DFT results

Calculations on a (20-1)-oriented surface of IrCo5 [C2/m] (terminated by Co2Ir over Co) with r²SCAN yield a workfunction of 5.10 eV.